crystal  space group  case  method  substitution energy E_sub [eV]
Hf3Ti2Ge3  P63/mcm, hexagonal  substitutional Ga impurity at the Ge site, 1/12 substitution  r2SCAN meta-GGA  0.53